{"compound": "monoclinic HfO2(001) between TaN(001) electrodes", "system": "Ta atom (bonded to 5 N at 2.17 to 2.50 Å and 1 O at 2.27 Å; in the electrode's outer plane) in a stack", "method": "LAK ΔSCF on r²SCAN geometries", "remark": "atoms' shifts narrowly missed their lab check; one small model of the interface; the stack has a lower, rebuilt form", "ΔBE (Ta 4f, Fermi-referenced solid minus vacuum-referenced TaF₅ gas) [eV]": -11.77, "Ta 4f binding energy shift relative to the average peak position in the electrode interior [eV]": 0.09}